Computed values

Calculations on antipolar Pbca-ZrO<sub>2</sub> with 12.5% of the host cations replaced by titanium (clamped to the polar phase's (001) plane at 0% biaxial strain, in its own lowest orientation, one quasi-random Zr28Ti4O64 cell) with r²SCAN+rVV10 (remark: not checked against measurements) yield a shortest pseudocubic lattice parameter of 4.985 Å, a middle pseudocubic lattice parameter of 5.017 Å and a max(a<sub>pc</sub>, b<sub>pc</sub>, c<sub>pc</sub>) of 5.260 Å.
With GGA-PBEsol, we obtain for polar orthorhombic (Pca21) ZrO<sub>2</sub> with Gd on 12.5% of the cation sites and compensating vacancies on 3.12% of the O sites (clamped to the polar phase's (001) plane at 0% biaxial strain, in its own lowest orientation, one quasi-random Zr28Gd4O62 cell) (remark: not checked against measurements) a shortest pseudocubic lattice parameter of 5.099 Å, a middle pseudocubic lattice parameter of 5.153 Å and a max(a<sub>pc</sub>, b<sub>pc</sub>, c<sub>pc</sub>) of 5.279 Å.
Calculations on tetragonal (P42/nmc) Hf0.5Zr0.5O2 with La on 6.25% of the cation sites and H on 3.12% of the anion sites (stress-free, one quasi-random Hf15Zr15La2O62H2 cell) with LDA (remark: not checked against measurements) yield a shortest pseudocubic lattice parameter of 5.043 Å, a middle pseudocubic lattice parameter of 5.071 Å and a max(a<sub>pc</sub>, b<sub>pc</sub>, c<sub>pc</sub>) of 5.123 Å.
Calculations on antipolar Pbca-HfO<sub>2</sub> with 6.25% of the host cations replaced by gadolinium and 1.56% of the oxygen sites left vacant to compensate (clamped to the polar phase's (001) plane at +2% biaxial strain, in its own lowest orientation, one quasi-random Hf30Gd2O63 cell) with r²SCAN+rVV10 (remark: not checked against measurements) yield a shortest pseudocubic lattice parameter of 4.951 Å, a middle pseudocubic lattice parameter of 5.137 Å and a max(a<sub>pc</sub>, b<sub>pc</sub>, c<sub>pc</sub>) of 5.356 Å.
Calculations on polar orthorhombic (Pca21) Hf0.5Zr0.5O2 with Ti on 12.5% of the cation sites (clamped to the polar phase's (111) plane at +2% biaxial strain, in its own lowest orientation, one quasi-random Hf14Zr14Ti4O64 cell) with r²SCAN (remark: not checked against measurements) yield a shortest pseudocubic lattice parameter of 5.044 Å, a middle pseudocubic lattice parameter of 5.081 Å and a max(a<sub>pc</sub>, b<sub>pc</sub>, c<sub>pc</sub>) of 5.341 Å.
With GGA-PBEsol, we obtain for Al-doped tetragonal (P42/nmc) ZrO<sub>2</sub> with Al on 12.5% of cation sites and compensating vacancies on 3.12% of O sites (clamped to the polar phase's (111) plane at 0% biaxial strain, in its own lowest orientation, one quasi-random Zr28Al4O62 cell) (remark: not checked against measurements; the tetragonal cell is distorted, and is tetragonal only on average) a shortest pseudocubic lattice parameter of 5.037 Å, a middle pseudocubic lattice parameter of 5.074 Å and a max(a<sub>pc</sub>, b<sub>pc</sub>, c<sub>pc</sub>) of 5.179 Å.
Calculations on antipolar Pbca-Hf<sub>0.5</sub>Zr<sub>0.5</sub>O<sub>2</sub> with 12.5% of the host cations replaced by lanthanum and 3.12% of the oxygen sites left vacant to compensate (clamped to the polar phase's (111) plane at 0% biaxial strain, in its own lowest orientation, one quasi-random Hf14Zr14La4O62 cell) with LDA (remark: not checked against measurements) yield a shortest pseudocubic lattice parameter of 5.039 Å, a middle pseudocubic lattice parameter of 5.116 Å and a max(a<sub>pc</sub>, b<sub>pc</sub>, c<sub>pc</sub>) of 5.228 Å.
With r²SCAN+rVV10, we obtain for (Si, Ti)-codoped t-ZrO<sub>2</sub> (P42/nmc) with dopants on 3.12% and 3.12% of cation sites, respectively (stress-free, one quasi-random Zr30SiTiO64 cell) (remark: not checked against measurements) a shortest pseudocubic lattice parameter of 5.068 Å, a middle pseudocubic lattice parameter of 5.071 Å and a max(a<sub>pc</sub>, b<sub>pc</sub>, c<sub>pc</sub>) of 5.209 Å.
Calculations on yttrium and molybdenum co-doped o-HfO<sub>2</sub> (Pbcn), dopant contents 6.25% Y and 3.12% Mo of cation sites (stress-free, one quasi-random Hf29Y2MoO64 cell) with GGA-PBEsol (remark: not checked against measurements) yield a shortest pseudocubic lattice parameter of 4.924 Å, a middle pseudocubic lattice parameter of 5.208 Å and a max(a<sub>pc</sub>, b<sub>pc</sub>, c<sub>pc</sub>) of 5.724 Å.
Calculations on (Sc, P)-codoped t-HfO<sub>2</sub> (P42/nmc) with dopants on 3.12% and 3.12% of cation sites, respectively (stress-free, one quasi-random Hf30ScPO64 cell) with GGA-PBEsol (remark: not checked against measurements) yield a shortest pseudocubic lattice parameter of 5.046 Å, a middle pseudocubic lattice parameter of 5.049 Å and a max(a<sub>pc</sub>, b<sub>pc</sub>, c<sub>pc</sub>) of 5.164 Å.
With LDA, we obtain for polar orthorhombic (Pca21) Hf0.5Zr0.5O2 with Sr on 3.12% of the cation sites and compensating vacancies on 1.56% of the O sites (clamped to the polar phase's (111) plane at +2% biaxial strain, in its own lowest orientation, one quasi-random Zr16Hf15SrO63 cell) (remark: not checked against measurements) a shortest pseudocubic lattice parameter of 5.046 Å, a middle pseudocubic lattice parameter of 5.069 Å and a max(a<sub>pc</sub>, b<sub>pc</sub>, c<sub>pc</sub>) of 5.246 Å.